Computed values

We ran PBE on Ta5TiC6 in Cmmm (remark: doubtful) and found that its density of states within about 0.4 eV of the Fermi level is 0.311 states/eV per atom.

We ran vdW-DF-cx on orthorhombic ordered Cd0.75Hg0.25Se in Cmmm, #65 (remark: doubtful: it includes the strain energy of another functional's geometry) and found that its energy of formation is -0.5 eV per atom.